First-principles data

a-InGaZnO4 (low density, 4.75 g/cc), O atom (bonded to 1 In, 1 Ga and 1 Zn; 2.32 Å from the defect) at interstitial H (charge -1; as a hydroxyl; nearest metals In at 2.5 Å, Zn at 2.5 Å, In at 2.8 Å, Ga at 2.9 Å and In at 3.0 Å) by r²SCAN (remark: not checked against measurements; a learned potential made the glass; metals trap two of the electrons, and in HSE06 such forms are almost never as stable as charge +1; without the cell's charged background, about 0.2 eV higher per unit of positive charge; with the core hole its sign may differ) -> initial-state O 1s binding-energy shift (relative to its element's mean in the defect-free film) 0.04 eV, initial-state O 1s binding-energy shift (relative to the same atom without the defect) -0.17 eV
amorphous In2O3, O atom (bonded to 3 In; 3.00 Å from the defect) at an O vacancy (charge 0; the missing O was bonded to 4 In; nearest metals In at 2.0 Å, In at 2.0 Å, In at 2.4 Å, In at 2.7 Å and In at 4.0 Å) by r²SCAN (remark: not checked against measurements; a learned potential made the glass; it may ionize in a larger cell; with the core hole its sign may differ) -> initial-state O 1s binding-energy shift (relative to its element's mean in the defect-free film) -0.08 eV, initial-state O 1s binding-energy shift (relative to the same atom without the defect) 0.10 eV